formula  space group  case  functional  remark  result
bare Pd(111)  -  Ru atom (bonded to 4 O) of intact adsorbed RuO4, coverage 0.95 per nm²  RPBE ΔSCF on r2SCAN+rVV10 geometries  not checked against measurements; less sure for a transition metal in a compound  XPS chemical shift of Ru 3d5/2 vs. Ru bonded to 4 O in RuO₄(g) (adsorbate-free surface work function added) -7.00 eV
encounter complex for gas-phase conversion of ReF₆ and Zn(C₂H₅)₂ into Re(C₂H₅)F₅ and Zn(C₂H₅)F by ligand exchange  -  spin-1/2 state  ωB97X-D3(BJ)  -  entropy minus the summed entropies of the isolated reactants, all at 1 bar and 298 K -141.5 J/(mol K); Hirshfeld partial charge summed over the first reactant's atoms 0.09 e; summed atomic spin populations Σρ_spin of the reactant 1 fragment 1.00
gas-phase protolysis Co(tmeda)Cl2 + (CH3)3CNH2 → Co((CH3)3CNH)(tmeda)Cl + HCl  -  tmeda: tetramethylethylenediamine  ωB97X-D3(BJ)  -  length of the reacting Co–Cl bond in the first reactant 2.21 Å; MBO(Co–Cl) for the reacting bond in the first reactant 0.85; atomic charge of Co in the first reactant from Hirshfeld population analysis 0.26 e; second reactant's reacting H–N bond length 1.02 Å; second-reactant Mayer bond order for the H–N bond that undergoes reaction 0.99
H-terminated Ge(100)-(2×1) with one H per dimer atom  -  reaction Ge-H* + GaMe3 → Ge-GaMe2* + CH4 (ligand exchange on a hydrogen-ended surface), surface cell area 1.28 nm²  transition-state theory on ωB97M-V//r2SCAN+rVV10  not checked against measurements  log10 of the surface reaction rate constant in s⁻¹, starting from the adsorbed state, at 300 °C 2.0; log10 of the surface reaction rate constant in s⁻¹, starting from the adsorbed state, at 400 °C 3.5
fluorinated m-HfO₂(-111), F areal density 18.3 × 10¹⁴ cm⁻²  -  reaction Hf(NH2)2* + F* + NH3(g) → Hf(NH2)3* + HF(g) at a top Hf atom (originally bonded to 6 F; already out on the surface, 6.3 Å from its lattice site), 1.31 nm² supercell with the surface rebuilt  RPBE//r2SCAN+rVV10  not checked against measurements; the surface has many rebuilt forms, and lower ones may exist; the surface is metastable, as it has a lower form  ligand uptake energy (negative = exothermic) 0.87 eV
amorphous In-Zn oxide (In:Zn = 2:1)  -  O atom (bonded to 4 In; 2.65 Å from the defect) at interstitial H (charge -1; as H on metal; nearest metals In at 1.7 Å, Zn at 1.8 Å, In at 2.1 Å, In at 3.3 Å and In at 3.4 Å)  HSE06 on r2SCAN geometries  such values missed their lab check; a learned potential made the glass; usually not the lowest form at this charge  C_Q (e²qQ/h) of ¹⁷O -2.21 MHz
cubic BAs  F-43m  interstitial H, net spin 1 μB at charge 0 and 0 μB at charge -1, in a metastable form at charge -1  HSE  -  mass-weighted lattice relaxation ΔQ between the 0 and -1 charge states 1.86 amu^½ Å; largest shift in atomic position between the relaxed 0 and -1 charge states 0.21 Å
diamond (carbon)  -  defect pair of a substitutional Be impurity and a substitutional Be impurity (BeC–BeC), charge +1, spin 1/2, about Cs symmetry, nucleus: C with 3 C at 1.50 to 1.53 Å and 1 Be at 1.86 Å, 2.71 Å from the atom with the most spin, mean of 2 alike  PBEsol on HSE06 geometries  -  A_iso(¹³C) 18.3 MHz; ¹³C anisotropic hyperfine parameter b (A∥ = a + 2b) 8.43 MHz; Voronoi spin population of the atom 0.070 electrons